Computed values

Compound; System; Theory; Remark; Short lattice constant of the pseudocubic cell [Å]; bpc (apc ≤ bpc ≤ cpc) [Å]; Longest pseudocubic lattice constant [Å]
Hf0.5Zr0.5O2 in the antipolar Pbca phase with Al substituting on 6.25% of cation sites and O-site vacancies on 1.56% (compensating) plus 3.12% (uncompensated) of O sites; stress-free, one quasi-random Hf15Zr15Al2O61 cell; PBEsol; not checked against measurements; 4.993; 5.033; 5.190